Task: estimate the HSE06 on r2SCAN geometries result for an O atom (bonded to 1 In and 2 Ga; 2.94 Å from the defect) at an O vacancy holding two H (charge 0; as two H on metals; the missing O was bonded to 1 In and 2 Ga; nearest metals Ga at 2.0 Å, Ga at 2.0 Å, In at 2.4 Å, Zn at 2.9 Å and Zn at 3.0 Å) in amorphous InGaZnO4 (remark: such values missed their lab check; a learned potential made the glass).
Answer: ¹⁷O NMR quadrupolar coupling parameter C_Q 5.90 MHz